Compound & Symmetry & System & Functional & Remark & Result \\
\hline
GeTi$_2$O$_6$ & C2, monoclinic & - & LDA & doubtful & CBM effective mass 1.68 m0 \\
tungsten mononitride & P6$_3$/mmc, hexagonal & - & vdW-DF-cx & - & DOS near E$_F$ (about ±0.2 eV) 0.403 states/eV per atom; average Fermi velocity 7.980 10⁵ m/s \\
TlKPb$_2$I$_6$ & P4/mmm, tetragonal & on the lattice of CsKPb2I6 & HSE06 & - & theoretical E$_g$^dir 1.972 eV \\
Sn$_2$GeSiO$_8$ & I$\bar{4}$, tetragonal & - & rigid-ion Morse (force field) & - & C11 297.8 GPa; C12 320.2 GPa; C13 83.34 GPa; C33 161.3 GPa; C44 30.88 GPa \\